AgLiO$_2$ (space group C2/c) by PBEsol → enthalpy of formation -0.76 eV per atom
Zr2ScPt3Pd3In3 (space group Imm2) by PBEsol → enthalpy of formation -0.84 eV per atom
F$_4$O$_2$Rb$_2$W (space group C2/m) by r2SCAN → enthalpy of formation -2.76 eV per atom
PbBe7S5Se3 (space group P3m1) by GAM → enthalpy of formation -0.28 eV per atom